With TASK on r²SCAN geometries, we obtain for 4H-SiC:Mg (P63mc, [Mg] = 1.3×10²¹ cm⁻³, 2.78% of C sites) (periodic array of neutral dopants, site beside 4 Si (quasi-cubic), at the undoped r2SCAN lattice, site symmetry 1, no spin-orbit coupling) (remark: not checked against measurements; another form is close in energy, and other methods may prefer it) a calculated centre of gravity of the lowest impurity band in the gap above the valence-band edge of 1.60 eV, a calculated bottom of the lowest impurity band in the gap, above the valence band edge of 1.36 eV, a calculated upper band edge of the lowest dopant band within the bandgap, referenced to the VBM of 1.78 eV, an occupancy of the lowest-energy impurity band lying in the gap of 100 %, a Mg site-projected fraction of the lowest impurity band in the gap of 5 % and a projection onto Mg's neighbours of the lowest-lying in-gap impurity band of 42 %.